Calculated properties

Within r2SCAN+rVV10, monoclinic BeHF (space group No. 14) is found to have an area-normalized exfoliation energy of 12.0 meV/Å^2.
Within r2SCAN+rVV10, BaMnO2 (space group I-42d) is found to have a magnetization M of 0.0 μ_B/atom.
Within r2SCAN+rVV10, InGaSeS2 (space group Cmc21) is found to have a magnetization M of 0.0 μ_B/atom.
Within r2SCAN+U, monoclinic Fe7TiO12 (iron titanium oxide) (space group No. 12) is found to have a calculated minimum direct band gap of 0.87 eV.
Within r2SCAN, tetragonal KTcO2F (space group No. 123) is found to have a V/N of 13 Å^3/atom.
Within PBE, rhombohedral intermetallic Pu2Pt3Au (space group No. 166) is found to have a formation energy from the elements of -0.7 eV per atom.
Within r2SCAN+U, rhombohedral AgMn2F6 (silver manganese fluoride) (space group No. 146) is found to have a density ρ of 4.52 g cm⁻³ and a decomposition energy ΔE_d (compound minus competing phases) of 45 meV atom⁻¹.
Within r2SCAN, Li2BeGeO4 (space group I-4) is found to have a V/N of 9 Å^3/atom.
tetragonal Pd2GeS4 (space group No. 129) was studied in r2SCAN+rVV10, where its calculated minimum direct band gap equals 1.24 eV.
orthorhombic RbTiF4 (rubidium titanium fluoride) (space group No. 63) was studied in r2SCAN, where its decomposition energy ΔE_d (compound minus competing phases) equals -35 meV atom⁻¹.
Within r2SCAN, tetragonal intermetallic Li3Cu2Ag4Al3 (space group No. 139) is found to have a bulk elastic modulus of 86 GPa.
Within HSE06, monoclinic K3ZnP2H (space group No. 8) is found to have a calculated band-gap energy of 2.1 eV.
orthorhombic CaPbFe2O5 (calcium lead iron oxide) (space group No. 38) was studied in r2SCAN, where its formation energy from the elements equals -1.9 eV per atom.
Sc2PtSn (space group Pmn21) was studied in r2SCAN, where its V/N equals 21 Å^3/atom.
rhombohedral HgNb2S4 (mercury niobium sulfide) (space group No. 166) was studied in r2SCAN+rVV10, where its maximum local magnetic moment equals 0.30 μB, its saturation magnetisation μ_0M_s equals 0.09 T, its spin polarization ratio at the Fermi energy (absolute value) equals 52 % and its magnetic energy difference ΔE = E_other − E_FM (lowest-energy other order) equals 1 meV per magnetic atom.
Experiment gives AuCl (I41/amd) a formation enthalpy of -34.7 kJ/mol, or -0.18 eV/atom (298.15 K). Within r2SCAN+rVV10, orthorhombic AuCl (gold chloride) (space group No. 72) is found to have a formation energy from the elements of -0.3 eV per atom.
Within r2SCAN+rVV10, rhombohedral RaPtF6 (radium platinum fluoride) (space group No. 148) is found to have a magnetization M of 0.0 μ_B/atom.
trigonal PdVAsO6 (space group No. 149) was studied in r2SCAN+U, where its maximum local magnetic moment equals 1.25 μB, its saturation magnetisation μ_0M_s equals 0.00 T and its magnetic energy difference ΔE = E_other − E_FM (lowest-energy other order) equals -40 meV per magnetic atom.
Within r2SCAN, TbHoAl4 (space group F-43m) is found to have a density ρ of 5.98 g cm⁻³, a decomposition energy ΔE_d (compound minus competing phases) of 1 meV atom⁻¹ and an electronic DOS g(E_F) of 0.68 per eV per atom.
When AgBr (phase not stated) is measured, the smallest direct gap is 4.44 eV (4.2 K, exciton peak plus binding energy, optical absorption). B1 AgBr was studied in HSE06, where its calculated minimum direct band gap equals 3.82 eV.
monoclinic Fe2AsSe3 (space group No. 12) (NM calculation) was studied in r2SCAN+rVV10, where its density ρ equals 7.35 g cm⁻³ and its cohesive energy E_c equals 3.78 eV per atom.
trigonal Ti4WSi3 (titanium tungsten silicide) (space group No. 162) (NM calculation) was studied in PBE, where its V/N equals 15 Å^3/atom.
rhombohedral Cu3TeSe3Cl (space group No. 160) was studied in HSE06, where its calculated band-gap energy equals 1.3 eV.
tetragonal RbBaCu2Te4 (rubidium barium copper telluride) (space group No. 99) was studied in r2SCAN, where its formation energy from the elements equals -0.8 eV per atom.